Computed values

| Crystal | Space group | Case | Theory | Result |
|---|---|---|---|---|
| Mg2PtTe (magnesium platinum telluride) | R-3m, No. 166 | - | r2SCAN+rVV10 | mass per unit volume 7.01 g/cm3; energy relative to competing phases 450 meV per atom; energy of cohesion 3.57 eV/atom; density of states at the Fermi level 0.24 per eV per atom |
| La2Ru5B4 | Fmmm | - | DFT (r2SCAN) | mass per unit volume 8.68 g/cm3; energy relative to competing phases 44 meV per atom; energy of cohesion 6.32 eV/atom; density of states at the Fermi level 0.60 per eV per atom |
| TaBaO2N | P4/mmm, No. 123 | - | DFT (r2SCAN) | electronic part of the relative permittivity at the r²SCAN level 8.11 |
| TaTc | Pm-3m | (211) surface | DFT (PBE) | WF 3.93 eV |
| half-Heusler ZnNiSb | - | - | DFT (r2SCAN) | net spin moment 0.00 Bohr magnetons per atom |
| PbFCl-type CaHCl | - | - | QSGW | calculated E_g 7.18 eV |
| Na2CdCl4 | Pbam | - | DD-RSH-CAM with spin-orbit coupling | offset of the lowest direct gap above the band gap calculated with DD-RSH-CAM 0.03 eV |
| Pb2LaF7 (lead lanthanum fluoride) | C2/m, No. 12 | spin polarization neglected | DFT (r2SCAN) | volume per atom 16.4 Å^3/atom |
| Ba2NiP (barium nickel phosphide) | Amm2, No. 38 | - | DFT (r2SCAN) | volume per atom 27.7 Å^3/atom |
| KLiNb2O6 (potassium lithium niobium oxide) | P4mm, No. 99 | - | HSE06+D3 | calculated E_g 3.24 eV |
| LuNi2B2C | I4/mmm | - | DFT (r2SCAN) | net spin moment 0.00 Bohr magnetons per atom |
| delafossite AgAlO2 | R-3m | - | DFT (r2SCAN) | ΔH_f -2.18 eV/atom |
| Pt2IrGa | P4/nmm | - | DFT (r2SCAN) | ΔH_f -0.30 eV/atom |
| ScHoCF2 | P3m1, No. 156 | - | DFT (r2SCAN) | weighted surface energy of the Wulff shape 0.52 J/m2; percentage area of the main crystallographic form in the equilibrium habit 64 %; equilibrium crystal shape (ECS) flatness 3.75; elongation of the equilibrium crystal shape 1; sphericity of the equilibrium crystal shape 0.65; 5 nm particle formation energy -2.606 eV/atom |
| SiC (polytype 4H, dopant Al, dopant concentration 10^17.7/cm³, growth temp. 1500 °C, anion share 1) | - | - | VASP (PBEsol) | log10 p (cm^-3) 17.24; log₁₀ solid solubility (cm⁻³) 20.00; supersaturation in energy terms -1.24 eV |
| Ca2MnIrSi2 (calcium manganese iridium silicide) | P-4m2, No. 115 | - | DFT (r2SCAN) | mass per unit volume 5.37 g/cm3; energy relative to competing phases 47 meV per atom; energy of cohesion 4.65 eV/atom; density of states at the Fermi level 0.31 per eV per atom |
| MgRu2Sb | Fm-3m | - | DFT (r2SCAN) | volume per atom 15.3 Å^3/atom |
| YCu4Al8 intermetallic | I4/mmm, No. 139 | hydrogen interstitial | DFT (r2SCAN) | interstitial hydrogen binding energy -0.72 eV; volume change on inserting one H atom 2.5 Å³; Δμ_tot of the cell upon incorporation of a single H atom 0.00 μ_B |
| MoC on 2.5 nm HfO2 and 0.7 nm SiO2, cap plane with 2 Sc | - | - | DFT (PBE) | ideal work of adhesion 4.53 J/m2 |
| Ba2PtHg intermetallic | Fm-3m, No. 225 | - | DFT (r2SCAN) | ΔH_f -0.63 eV/atom |
| Sr2MgBr6 (strontium magnesium bromide) | P2_1/c, No. 14 | - | r2SCAN+U, at the ground state's structure | predicted position of the Eu(II) 5d state below the host CB edge 1.17 eV |
| AgNbO7Se2 | Cmcm, No. 63 | (100) slab | HSE06, as a correction to r2SCAN+rVV10 | ionisation potential at the HSE06 level 5.96 eV |
| hcp Y | - | (10-11) slab | DFT (PBE) | E_surf 0.99 J/m2 |
| threefold vacancy beside Ta and Sc in HfO2 at Δμ(O) = −1.6 eV | - | - | VASP (HSE06 single points, Freysoldt) | thermal depth of the first trapped electron 2.00 eV; correlation energy (U) 0.139 eV; E_b 0.605 eV |
| Rh3Ru/Ir/Ru(0001) under +2% strain | - | - | Our DFT code (PBE) | d-band center -1.91 eV; lowest swap energy with the first subsurface layer -0.34 eV; OH scaling-relation residual -0.03 eV; ORR overpotential 1.67 V |
| CsPt2P2 (cesium platinum phosphide) | C2/m, No. 12 | - | DFT (r2SCAN) | volume per atom 24.7 Å^3/atom |
| Nd3YTi4O14 (neodymium yttrium titanium oxide) | R-3m, No. 166 | (21-31) slab | DFT (r2SCAN) | E_surf 1.17 J/m2 |
| system (HF)2(H2S)(NH2F)(HOCl) | - | - | counterpoise-corrected MP2/CBS with CCSD(T) correction for pairs | non-pairwise share of the interaction 33.8 %; binding energy E_b of the least strongly bound monomer 29.1 kJ/mol |
| Pd2PtSn3 intermetallic | P6_3/mcm, No. 193 | (11-20) slab | RPBE | ΔE_C (RPBE) 4.18 eV; E_ads of CH3 (RPBE) 0.77 eV; ΔE_C* − ΔE_CH3* from RPBE 3.41 eV |
| Ba2IrAu intermetallic | Fm-3m, No. 225 | (100) slab, alt. termination | DFT (PBE) | E_surf 1.08 J/m2 |
| MgZn2CdSe4-on-InAs stack (InAs strain −0.5%, cation-first sequence) | - | - | DFT (PBEsol) | unsigned barrier strain 4.04 % |
| SnHfGeO6 | P312, No. 149 | - | hybrid DFT (HSE06) | calculated E_g (direct) 5.41 eV |